Os incorporated on the Zr sublattice (OsZr) in monoclinic zirconia (net spin 1 μB at charge -3 and 0 μB at charge -4, in a metastable form at charge -4) was studied in DD-r2SCAN (remark: one charge is never the lowest (negative U); it has rearranged away from the named sites), where its configuration-coordinate difference ΔQ between the q = -3 and q = -4 equilibrium geometries equals 1.70 amu^½ Å and its largest shift in atomic position between the relaxed -3 and -4 charge states equals 0.10 angstrom.

Within r2SCAN with semicore states, an O atom (bonded to 2 Ga and 1 Zn at 1.82 to 1.94 Å) in non-crystalline InGaZnO4 (defect-free, quenched sample 7) (remark: such values missed their lab check; a learned potential made the glass) is found to have a NQCC C_Q for ¹⁷O of 3.77 MHz.

the reactant complex of the gas-phase silylation Cu(iPr-amd) + Si2H6 → Cu(SiH3) + SiH3N(C(CH3)(NCH(CH3)2))(CH(CH3)2) (singlet; iPr-amd: N,N'-diisopropylacetamidinate) was studied in ωB97X-D3(BJ), where its length of the Cu–N bond that is cleaved in the reaction equals 2.00 angstrom, its Cu-N Mayer bond order (bond broken by the reaction) equals 1.04, its d(Si–Si) of the breaking bond equals 2.62 angstrom, its breaking Si–Si bond order from Mayer analysis equals 0.44, its separation of the copper and silicon atoms between which the reaction forms a bond equals 2.27 angstrom and its MBO(Cu–Si) for the bond formed during the reaction equals 0.65.

Within LC-ωPBE-D3(BJ)/SMD//B3LYP-D4, the aqueous cleavage of the Si-O bond of Si(CH3)3-OSiH3 (a cluster model of a low-k organosilicate) by water (3 further explicit waters, in pure water, direct path with no adduct) (remark: this method missed its lab check; the change with temperature is unreliable) is found to have a base-10 logarithm of the per-bond Eyring rate (s⁻¹) in neat water at 80 °C of -10.8 and a base-10 logarithm of the per-bond Eyring rate (s⁻¹) in neat water at 160 °C of -7.9.

Antisite Si on the C sublattice (SiC) in zincblende silicon carbide (in its lowest form at each charge) was studied in DFT-HSE06 (remark: not checked against measurements), where its min eig(Pij), elastic dipole tensor, q = +1, EF − E_VBM = 0 (positive for expansion) equals 15.2 eV, its intermediate principal value of the force dipole tensor (elastic dipole, positive for dilation of the crystal) in the +1 charge state, EF at the valence band top equals 23.9 eV and its highest principal component of the elastic dipole tensor, P_max (charge state +1, Fermi level at the valence band maximum, positive for expansion of the host) equals 23.9 eV.

Within DFT-r2SCAN, an O atom (bonded to 3 Ga; 3.29 Å from the defect) at an O vacancy holding one H (charge +1; as H on metal; the missing O was bonded to 3 Ga; nearest metals Ga at 1.8 Å, Ga at 1.9 Å, Ga at 2.4 Å, Ga at 3.3 Å and Ga at 3.6 Å) in amorphous Ga2O3 (remark: such values missed their lab check; a learned potential made the glass) is found to have a NQCC C_Q for ¹⁷O of 5.53 MHz and a ηQ of 0.29.

missing O atom near the interface of amorphous HfO2 with amorphous In3GaZn2O8 (1.2 Å into the amorphous HfO2 from interface 2, total charge +2, reaction: H in the O vacancy + H on a nearby anion → the vacancy + H2) was studied in HISS + transition-state theory with a kT/h prefactor (remark: one path at one site in one model; an end point may not be fully relaxed; may include a change elsewhere in the stack; not checked against measurements), where its log10 of the backward rate constant in s⁻¹, including ZPE correction, at 125 °C equals 9.5 and its log10 of the backward rate constant in s⁻¹, including ZPE correction, at 400 °C equals 11.1.

dissociative electron ionisation of an isolated Ta(SiH3)F4 molecule giving neutral Ta(SiH3)F3, F⁺ and 2 outgoing electrons was studied in B2GP-PLYP-D3(BJ)//ωB97X-D3(BJ) (remark: not checked against measurements), where its 0 K thermochemical threshold energy equals 23.40 eV.

Within scalar-relativistic CCSD(T), a free pair of neutral bromine and palladium atoms (lowest electronic state found, head-on collision, by centre-of-mass energy) (remark: not checked against measurements; less sure, as one determinant describes the pair poorly) is found to have a turning-point distance for a collision energy of 3000 eV of 0.4644 angstrom.

An O atom (bonded to 1 Ga and 2 Zn at 1.79 to 1.95 Å) in non-crystalline Ga-Zn oxide of metal composition Ga:Zn = 1:1 (defect-free, quenched sample 2) was studied in DFT-r2SCAN (remark: such values missed their lab check; a learned potential made the glass; the sign means little, as η is near 1), where its NQCC C_Q for ¹⁷O equals -4.73 MHz and its ηQ equals 0.90.

An ordered monolayer of the alcohol C8H18O (R-OH → RO* + ½ H2, R = octyl) on clean Cu(111) was studied in rev-vdW-DF2 (remark: not checked against measurements; a small difference, which magnifies errors), where its energy change per molecule added on taking the packing density from 3.64 to 4.55 per nm² (negative if energy is released) equals -0.5 eV and its energy change per molecule added on taking the packing density from 4.55 to 5.21 per nm² (negative if energy is released) equals -0.5 eV.

Within transition-state theory on rev-vdW-DF2//r2SCAN+rVV10, the reaction Hf(NMe2)4 → C8H23HfN4* + H* (by C-H scission; Hf(NMe2)4 = tetrakis(dimethylamido)hafnium) at a full inhibitor layer of acetic acid (bound by AcOH → C2H3O2* + ½ H2; 7.4 per nm²), less one molecule per cell, on bare W(110) (1.48 nm² cell, gas at 10 Pa) (remark: not checked against measurements; a product has no bond to the surface, and might desorb; with estimated vibrations) is found to have a decadic logarithm of the reverse reaction rate constant, k in s⁻¹, at 250 °C of 6.8.

the polar o-phase of HfO2 (space group Pca2_1) doped with Mo at 6.25% of cation sites and charge-balanced by vacancies on 3.12% of cation sites (stress-free, one quasi-random Hf29Mo2O64 cell, uniform polarization reversal with oxygen crossing the cation planes, through Pbcm) was studied in DFT-r2SCAN (remark: the same calculation in r2SCAN+rVV10 missed its lab check; real films switch at far lower fields), where its Ec,int from the path's maximum slope, forward direction equals 19.5 MV/cm and its Ec,int from the path's maximum slope, backward direction equals 23.7 MV/cm.

La on Al's site in InAl7N8 in Cm (an ordered alloy, on the 2a site with 4 N neighbours at a mean 1.91 Å) was studied in DFT-HSE06, where its 300 K emission peak width (FWHM) for capture of a CBM electron by the +1 charge state equals 0.53 eV.

Within rev-vdW-DF2//r2SCAN+rVV10, SiF2 on a Si(100)-(2×1) slab whose dimer atoms each carry one H (coverage 0.85 per nm², reacted: its Si on 2 Si, inserted into a surface bond, and in the surface 1 Si-Si bond opened) (remark: not checked against measurements; other products may be lower) is found to have an energy change on reactive adsorption of the gas-phase molecule (negative if exothermic) of -1.60 eV.

Within RPBE//rev-vdW-DF2, cleavage of bromine from surface-bound SiHBr3, with SiHBr2 and Br both staying adsorbed, on tetragonal MoSi2(112) terminated by silicon (remark: not checked against measurements) is found to have a reaction energy E_rxn, non-interacting separate adsorbates of -1.38 eV.

Within transition-state theory on r2SCAN+rVV10, the reaction OH* + iPrOH → OiPr* + H2O (iPrOH = isopropanol) on amorphous Al2O3 with 7.2×10¹⁴ OH/cm² (1.11 nm² cell, gas at 10 Pa) (remark: this method missed its lab check on sticking probabilities; one patch of a glass that a learned potential made; the slab has a lower form) is found to have an Arrhenius activation energy of the surface reaction starting from the adsorbed state at 250 °C of 0.89 eV, a log10 of the attempt frequency for reaction from the adsorbed state in s⁻¹ at 250 °C of 12.2, a log10(k/s⁻¹) from the adsorbed state at 250 °C of 3.6, a decadic logarithm of the reverse reaction rate constant, k in s⁻¹, at 250 °C of 8.4 and a log10 of the reactive sticking probability at 250 °C of -2.9.

B incorporated on the O sublattice (BO) in A-lanthanum oxide (on the 1a site with 6 La + 6 O neighbours at a mean 2.94 Å, in the growth that favours it most, with chemical potentials relative to the elements of -0.77 eV for B and -6.12 eV for O) was studied in r2SCAN with HSE06 band edges (remark: not checked against measurements), where its defect formation energy at the valence band maximum (q = +4) equals -10.45 eV, its defect formation energy at the valence band maximum (q = +3) equals -7.32 eV, its defect formation energy at the valence band maximum (q = +2) equals -3.95 eV, its defect formation energy at the valence band maximum (q = +1) equals -0.54 eV, its defect formation energy at the valence band maximum (q = 0) equals 3.14 eV and its defect formation energy at the valence band maximum (q = -1) equals 6.89 eV.

Within r2SCAN-D4//ωB97X-D3(BJ), gaseous HfI3 (name: hafnium triiodide) (remark: not checked against measurements; a ground state's spin is unsure) is found to have an adiabatic electron affinity (EA_a) of 1.40 eV.

the gas-phase EI fragmentation SnH2Cl + e⁻ → [SnH2]⁺ (ion–neutral complex) + Cl + 2e⁻ was studied in r2SCAN-D4//ωB97X-D3(BJ) (remark: not checked against measurements), where its 0 K thermochemical threshold energy equals 10.86 eV.

the gas-phase reaction ZnMe(CF3) → ZnMe + CF3 was studied in a collision-limit estimate on PBE0-D3(BJ) (remark: not checked against measurements), where its upper bound on log10(k∞/s⁻¹) at 200 °C equals -14.1, its upper bound on log10(k∞/s⁻¹) at 300 °C equals -8.4 and its upper bound on log10(k∞/s⁻¹) at 400 °C equals -4.5.

Within TASK, YPd in Cmcm (remark: not checked against measurements) is found to have a Sharvin conductance per unit area through the (001) plane of 0.742 ×10¹⁵ S/m², a Sharvin conductance per unit area through the (100) plane of 0.579 ×10¹⁵ S/m², a Sharvin conductance per unit area through the (010) plane of 0.403 ×10¹⁵ S/m², a Sharvin conductance per unit area through the (110) plane of 0.580 ×10¹⁵ S/m², a Sharvin conductance per unit area through the (101) plane of 0.694 ×10¹⁵ S/m² and a Sharvin conductance per unit area through the (011) plane of 0.698 ×10¹⁵ S/m².

A complex of Si incorporated on the Hf sublattice and a missing Hf atom (SiHf–VHf) in monoclinic hafnium oxide in P2_1/c (charge -3, spin 1/2, about C1 symmetry) was studied in PBEsol on HSE06 geometries, where its N↑ − N↓ summed over all Hf atoms equals -0.02 electrons, its N↑ − N↓ summed over all O atoms equals 1.02 electrons and its N↑ − N↓ summed over all Si atoms equals 0.00 electrons.

The band of the symmetric N-C stretch of CH3 bonded to N (mixed with the rock of CH3 bonded to N; one mode per cell) at the reacting site after the step SiMe3(NMe2) → SiMe3* + NMe2* on bare AlN(10-10) (0.9 nm² cell) was studied in rev-vdW-DF2 (remark: the product may have lower forms), where its average length of the stretching bonds equals 1.450 angstrom.